r2SCAN predicts that Y on Al's site next to Zr on Al's site in wurtzite AlN (space group P63mc) (charge +1, atom: Y with 5 N at 2.15 to 3.04 Å, part of the defect) has a Bader charge of Y (ground state) of 1.95 e.
r2SCAN predicts that the C-Y pair (CO–YHf) in ordered Hf0.5Zr0.5O2 (space group Pc, No. 7) (polar orthorhombic phase, Hf and Zr in alternate (001) planes, charge -1, on the O site with 2 Hf at 2.12 to 2.24 Å and 2 Zr at 2.15 to 2.26 Å, atom: Y with 7 O at 2.22 to 2.98 Å and 1 C at 2.45 Å, part of the defect) has a Bader charge of Y (ground state) of 2.21 e.
r2SCAN gives the Si-vacancy pair (SiY–VO) in cubic O3Y2 (charge -3, on the Y site with 6 O at 2.25 to 2.33 Å) a Bader charge of Y (mean over 2 atoms 3.5 Å from the defect's centre) of 2.13 e, a Bader charge of O (mean over 3 atoms 3.7 Å from the defect's centre) of -1.49 e, a Bader charge of O (one atom 3.8 Å from the defect's centre) of -1.44 e, a Bader charge of O (mean over 2 atoms 3.9 Å from the defect's centre) of -1.46 e, a Bader charge of Y (one atom 4.1 Å from the defect's centre) of 2.19 e and a Bader charge of Y (one atom 4.5 Å from the defect's centre) of 2.19 e.